DFT results

- α-cristobalite SiO2(101) with 4.9 single silanols per nm², band of the O-H stretch of weakly hydrogen-bonded OH bonded to Si (one mode per cell) at the reacting site after the step O-HfCl3* + N2H4 → O-HfCl2(NHNH2)* + HCl (earlier: HfCl4 binds at O-H and loses Cl as HCl), 1.6 nm² cell: GGA-PBEsol (remark: the product may have lower forms) mean bond distance of the stretching bonds 0.978 Å